Simulation summary

crystal, space group, system, functional, density of states within about 0.4 eV of the Fermi level [states/eV per atom]
GeSi2C2Sn, P3m1, "point defect V_{Si}^0 (4-fold site), supercell of 24 atoms", r²SCAN, 0.196
CoSn2, I4/mcm, -, r²SCAN, 0.473
PdNi3Si4, P21/m, "point defect O_{i}^0, supercell of 32 atoms", r²SCAN, 0.300
SnGeTeSe3, -, sheet, GGA-PBE, 0.342